Computed values

Crystal & Symmetry & Case & observed & Method & Result \\
\hline
24R-SiC & R3m & +1.5% uniaxial strain along [0001] & unstrained SiC (cubic, F-43m): smallest direct gap 6.0 eV (300 K) & GFN1-xTB (tight binding) & computed smallest direct gap 2.830 eV \\
MgZnBi$_{4}$O$_{12}$ & Pm & -1.6% biaxial strain parallel to (001) & - & DFT (PBEsol) & energy relative to the unstrained cell 4.463 meV/atom; mean in-plane stress, positive in tension -3.441 GPa \\